amorphous gallium zinc oxide with an atomic Ga:Zn ratio of 2:1, Zn atom (with a share of the trapped electrons; neighbours O at 1.90, 2.01 and 2.46 Å; nearest metal Ga at 2.36 Å; 2.55 Å from the defect) at interstitial H (charge -1; as a hydroxyl; nearest metals Ga at 2.4 Å, Zn at 2.5 Å, Zn at 2.6 Å, Zn at 2.6 Å and Ga at 2.7 Å); r2SCAN meta-GGA (remark: not checked against measurements; a learned potential made the glass; metals trap two of the electrons; includes a lasting rearrangement of the glass; without the cell's charged background, about 0.2 eV higher per unit of positive charge; with the core hole its sign may differ); initial-state Zn 1s core-level shift (CLS) from the mean Zn binding energy in the defect-free film: 0.61 eV; defect-induced initial-state shift in the Zn 1s binding energy of the same atom: 0.66 eV
amorphous In-Ga-Zn oxide (In:Ga:Zn = 1:3:6), In atom (with a share of the trapped electrons; neighbours O at 2.13, 2.17, 2.27 and 2.36 Å; nearest metal Zn at 2.61 Å; 5.11 Å from the defect) at an O vacancy holding one H (charge -1; as H on metal; the missing O was bonded to 1 Ga and 2 Zn; nearest metals Ga at 1.8 Å, Zn at 1.9 Å, Zn at 2.5 Å, Ga at 2.9 Å and Zn at 3.4 Å); HSE06 on r2SCAN geometries (remark: such values missed their lab check, which had only other elements; a learned potential made the glass; it may ionize in a larger cell; metals trap two of the electrons, and in HSE06 such forms are almost never as stable as charge +1); quadrupole coupling constant C_Q of ¹¹⁵In: -370 MHz; η (EFG): 0.72
reaction Cu(iPr-amd)* → Cu(CH3CH(CH2)NC(CH3)NCH(CH3)CH3)* + H* on Al-terminated θ-CuAl2(001) precovered with 1.1 iPr-amd per nm², 1.83 nm² cell, iPr-amd: N,N'-diisopropylacetamidinate; RPBE//rev-vdW-DF2; intrinsic activation energy of the surface step, from the adsorbed reactant: 1.65 eV; ETS − E(gas-phase reactant): -0.53 eV; change in transition-state energy from the clean surface, with both energies relative to the gas: 0.75 eV
diamond cubic silicon (space group Fd-3m), Li-Au pair (Li_i–Au_Si), charge -1, spin 1/2, about C1 symmetry, nucleus: Si with 3 Si at 2.32 to 2.36 Å, 1 Au at 2.41 Å and 1 Li at 2.69 Å, 3.81 Å from the atom with the most spin; HSE06 hybrid DFT (remark: rough, as it's sensitive to the k-mesh; the isotropic part lacks core polarization); ²⁹Si isotropic hyperfine coupling constant: -29.2 MHz; b(²⁹Si) (A∥ = a + 2b): -7.52 MHz
CuCl(110) surface, reaction Cu(py)* + Cl* → Cu vacancy + CuCl(py)(g) (py = pyridine) at a top Cu atom (originally bonded to 3 Cl), 1.60 nm² surface cell; r2SCAN+rVV10 (remark: not checked against measurements; the whole slab distorted, so it may not be the real surface); energy required for desorption of the etch product: 1.92 eV
monoclinic zirconia (space group P21/c), Al-Al pair (Al_Zr–Al_Zr), charge -1, spin 1/2, about C1 symmetry, nucleus: Zr with 7 O at 2.03 to 2.33 Å, 2.22 Å from the atom with the most spin; HSE06 hybrid DFT (remark: this charge is never the stable one); CQ(⁹¹Zr): 36.5 MHz; quadrupole asymmetry parameter: 0.37; site spin magnetisation (Voronoi-cell integration): -0.006 electrons; Ns↑ − Ns↓ in the atom's PAW sphere: -0.001 electrons; d contribution to the site's PAW-sphere spin magnetisation: -0.006 electrons
amorphous Al2O3 with 7.2 OH groups/nm², C atom (bonded to 3 H and Si; one of 3 alike) of intact adsorbed SiMe3(OMe), adsorbate coverage of 0.90 per nm²; PBEsol ΔSCF on r2SCAN+rVV10 geometries (remark: not checked against measurements; one small patch, and a learned potential made the glass; the surface is metastable, as it has a lower form); ΔEB(C 1s) relative to C bonded to 3 H and Si in the free SiMe3(OMe) molecule: -0.03 eV
gaseous Ru(hfac)3, from the crystal with space group P21/c, 4 formula units per primitive cell, hypothetical packing copied from the Cr analogue; rev-vdW-DF2; total dipole moment: 0.16 D; average Ru–O bond length: 1.993 Å
amorphous InGaZnO4 with 6.9 OH/nm², band of the rock of CH3 bonded to Si (the highest in wavenumber of 3 such; 3 modes per cell) at the reacting site after the step O-H* + SiMe3(NMe2) → O-SiMe3* + HNMe2, cell area 1.2 nm²; r2SCAN+rVV10 (remark: one small patch, and a learned potential made the glass; the product may have lower forms); contrib. of named motion to band: 73 %
Sr/Hf co-substituted GaN in the layered hexagonal phase, kept flat, with cation-site fractions of 4.17% and 4.17%, respectively, stress-free, Ga44Sr2Hf2N48 SQS supercell, one configuration; r2SCAN+rVV10; volume per cation site: 23.06 Å^3; c/a axial ratio: 1.405
the reaction WBr5* → WBr4* + Br* on Si-terminated tetragonal WSi2(112) precovered with 4.8 CH3 per nm², 1.24 nm² cell; RPBE//rev-vdW-DF2 (remark: the surface itself rearranges; the layer rearranges into a higher form than its reference, and a lower one may exist); change in transition-state energy from the clean surface, with both energies relative to the gas: 4.56 eV
silicon vacancy close to the interface between a SiO2 overlayer and 4H-SiC(1-100), 1.1 Å deep in the 4H-SiC at interface 2, bonded to 3 C atoms and 1 O atoms; HSE06 hybrid DFT (remark: one site in one model; one charge is only metastable; includes a wider rearrangement of the stack; its rebonding leaves an atom further out short of a bond; not converged with the cell's size; this method missed its lab check); vertical transition level for charge -3 to -4 above the VBM of 4H-SiC: 4.25 eV; relaxation energy after the vertical transition from charge -3 to -4: 0.36 eV; vertical transition level for charge -4 to -3 above the VBM of 4H-SiC: 3.53 eV; relaxation energy after the vertical transition from charge -4 to -3: 0.35 eV; mass-weighted structural difference between the equilibrium geometries in charge states -3 and -4: 0.7 amu^½ Å
β-phase Si3N4(0001) at coverages of 6.0 NH2 nm⁻² and 6.0 NH nm⁻², reaction N-SiBr3* + NH3 → N-SiBr2(NH2)* + HBr (co-reactant's ligand exchange; following N-H* + SiBr4 → N-SiBr3* + HBr; the grafted Si is bonded to one NH of the surface), 1.50 nm² supercell; transition-state theory on HSE06-D3(BJ)//r2SCAN+rVV10 with a ωB97M-V cluster correction (remark: r2SCAN+rVV10 missed its lab check on barriers; the products lie above the transition state); log10(kf/s⁻¹) at 300 °C starting from the adsorbed pre-reaction complex: 9.8; log10(kf/s⁻¹) at 400 °C starting from the adsorbed pre-reaction complex: 10.4
La-substituted InGaZnO4 (R3m, 11.1% of the Ga sublattice, 1.4×10²¹ cm⁻³), crystalline, Ga and Zn in distinct layers, ordered neutral dopants, lattice constants fixed at pristine r2SCAN values, SOC neglected; LAK on r2SCAN geometries (remark: not checked against measurements); number of free charge carriers in the host bands per impurity atom: 0.00
gaseous MgCl(NiPr2), name: chloro(diisopropylamido)magnesium; ωB97M-V without VV10//ωB97X-D3(BJ) (remark: not checked against measurements); static isotropic electronic polarizability α_iso: 17.9 Å^3
the reaction N2H4* → 2 NH2* on Mo(321) precovered with 9.0 CO per nm², 1.11 nm² cell; rev-vdW-DF2 (remark: this method missed its lab check on clean surfaces' barriers; the layer has a lower arrangement that the search missed; counts from the reactant's rearranged layer; the search may have missed a lower arrangement of the layer; any barrier to entering the layer is left out); ETS − E(gas-phase reactant): -1.92 eV